Simulation summary

wurtzite AlN (P63mc), Be on Al's site next to Zn on Al's site, charge +1, spin 3/2, about Cs symmetry, nucleus: N with 3 Al at 1.90 to 1.93 Å and 1 Zn at 2.11 Å, 5.29 Å from the atom with the most spin by DD-PBE0 on HSE06 geometries (remark: a lower, rearranged state exists; a state with opposed spins is lower; the ground state is unsure) → a<sub>iso</sub>(¹⁴N) 4.56 MHz, ¹⁴N anisotropic hyperfine constant b (A∥ = a + 2b) 8.71 MHz, e²Qq/h (¹⁴N) 5.14 MHz, spin density integrated over the atom's Voronoi cell 0.553 electrons